We ran PBE on lithium bismuthate(112̄0) surface (R3̄c) (film thickness 8.2 Å) and found that its surface energy is 1.0 J/m².

We ran PET-OMAD-S (machine-learned potential) on GePbCSn(112̄0) surface (P3m1) (film thickness 6.1 Å) and found that its surface energy is 0.0 J/m².

We ran PET-OMAD-S (machine-learned potential) on In₃Al₂GaP₃As₃(010) surface (Cm) (film thickness 6.1 Å) and found that its surface energy is 0.8 J/m².

We ran PET-MAD-S 1.6 (machine-learned potential) on the (100) surface of RuC2 (Pmmn) (5.1 Å film) (remark: doubtful: the cells may differ in a second way, such as a distortion that only some of them made, so their differences needn't come from the stated change) and found that its surface energy is 3.1 J/m².

When t-hafnium oxide(100) surface (film thickness 5.3 Å) is calculated with SevenNet-l3i5+D3(BJ) (machine-learned potential), the surface energy is 2.0 J/m².

When the (001) surface of PtBiTe (P213) (13.5 Å film) is calculated with PBE, the surface energy is 0.4 J/m².

We ran LAK on pyrite-type magnesium ditelluride(111) surface (film thickness 8.2 Å) (remark: doubtful: it includes the strain energy of another functional's geometry) and found that its surface energy is 0.6 J/m².

When the (001) surface of marcasite FeTe2 (Pnnm) (9.6 Å film) is calculated with r2SCAN (remark: doubtful: it includes the strain energy of another functional's geometry), the surface energy is 1.1 J/m².